Computed values

KTlBaZn2Si2Te8 (space group P222); HSE06; computed energy band gap 1.75 eV
TlSbSeS (space group #2), (021) surface; r2SCAN+rVV10; surface energy γ 0.30 J/m^2
Ba3Mg2Cd4As6 (space group I4/mmm), carriers: both; HSE06; smallest HSE06 direct gap between the first and second conduction bands near the band edge (up to 5 eV) 0.12 eV; HSE06 hole effective mass along the lightest direction 0.21 m0; largest principal hole effective mass (HSE06) 1.95 m0; assured DOS mass m_d* for holes from HSE06 1.89 m0; p-type Fermi surface complexity factor calculated with the HSE06 hybrid functional 6.9; assured N_v*K* for holes (HSE06) 6.9
CaAlO4B (space group #37); r2SCAN; magnetic moment per atom 0.00 μB per atom
CdPd4Si3 (space group #31), (210) surface; r2SCAN; surface energy γ 0.99 J/m^2
AuSiP (space group #186); r2SCAN; shear modulus 42 GPa; Young's modulus of elasticity 109 GPa
LiAgCdSnSe4 (space group I-4); r2SCAN; shear modulus 13 GPa; Young's modulus of elasticity 36 GPa
NbPTe (space group #71); r2SCAN+rVV10; ρ 7.00 g/cm3; ΔE vs. competing phases 149 meV atom⁻¹; cohesive energy per atom 4.88 eV/atom; DOS(E_F) 0.40 per eV per atom
Li4CuZnSi2 (space group P-4m2); r2SCAN; polarised reflectance contrast ΔR at 633 nm 0 points; mean interband contribution to Im ε between 800 and 2500 nm 9.8; volume-normalized absorption cross-section of a small spherical particle in water, averaged over λ = 700–1350 nm 22.6 μm² per μm³; volume-normalized absorption cross-section of a small spherical particle in water, averaged over λ = 400–700 nm 4.5 μm² per μm³
Sn3CrInZn7ON11 (space group #31); Meep, on r2SCAN with the gap of HSE06; extinction ratio of the wire grid at 193 nm 55.9 dB; wire-grid polarizer transmittance at 193 nm 28 %
calcium ferrate(IV) (space group #14); HSE06; ΔH_f -2.06 eV/atom
Be2B2O5 (space group Pbcn); r2SCAN; computed energy band gap 8.37 eV